We ran DFT-r2SCAN on a sheet of TiSeTe (remark: doubtful) and found that its work function φ is 5.08 eV.
We ran DFT-PBE on a sheet of SiTe2 (silicon ditelluride) (remark: doubtful) and found that its work function φ is 4.83 eV.
We ran DFT-PBE on a sheet of NbTiS4 (constrained to the NbWS4 lattice) and found that its work function φ is 6.04 eV.
We ran DFT-PBE on a sheet of SnMoSe4 and found that its work function φ is 5.30 eV.
We ran DFT-PBE on a sheet of NbSSe (remark: doubtful) and found that its work function φ is 5.62 eV.
When a sheet of NbMoSe3Te is calculated with optB88-vdW (remark: doubtful), the work function φ is 5.76 eV.
We ran PBE+SOC on a sheet of TaMoS4 and found that its work function φ is 5.94 eV.
When a sheet of PbSnSe3 is calculated with rev-vdW-DF2 (remark: doubtful), the work function φ is 5.96 eV.
When a sheet of TiS2 (on the lattice of VS2) is calculated with DFT-PBEsol (remark: doubtful), the work function φ is 5.64 eV.
We ran DFT-PBE on a sheet of SbVSe4 (constrained to the SbNbSe4 lattice) and found that its work function φ is 5.60 eV.
We ran DFT-PBE on a sheet of Ta3Se2S4 (constrained to the Mo3Se2S4 lattice) and found that its work function φ is 5.54 eV.
We ran DFT-PBE on a sheet of HfTe2 (hafnium ditelluride) and found that its work function φ is 4.75 eV.
We ran revPBE on a sheet of TiSSe (-1.2% in-plane uniaxial strain perpendicular to the shortest lattice vector) and found that its work function φ is 5.38 eV.
When a sheet of TiSnSSe3 (-2% uniaxial strain along a shortest lattice vector) is calculated with DFT (LDA) (remark: doubtful), the work function φ is 5.69 eV.
We ran DFT-PBEsol on a sheet of TiMoSe3Te (constrained to the WMoSe3Te lattice) (remark: doubtful) and found that its work function φ is 5.45 eV.
When a sheet of SnGe2TeS2Se3 is calculated with DFT-r2SCAN (remark: doubtful), the work function φ is 5.63 eV.
When a sheet of VTe2 is calculated with PW91, the work function φ is 4.65 eV.
When a sheet of VPtS2Se2 (constrained to the SnPtS2Se2 lattice) is calculated with DFT-PBEsol, the work function φ is 5.76 eV.
When a sheet of SnGeBi4Se8 is calculated with PBE+D3(BJ) (remark: doubtful), the work function φ is 5.57 eV.
We ran DFT-PBEsol on a sheet of HfZrSe3Te and found that its work function φ is 5.03 eV.
We ran DFT-PBE on a sheet of NaGaSSe (remark: doubtful) and found that its work function φ is 5.87 eV.
When a sheet of ReSSe (constrained to the WSSe lattice) is calculated with DFT (LDA), the work function φ is 4.50 eV.
We ran DFT-PBEsol on a sheet of Si3GeSSe7 (remark: doubtful) and found that its work function φ is 5.45 eV.
When a sheet of WTiS3Se is calculated with DFT-r2SCAN (remark: doubtful), the work function φ is 6.21 eV.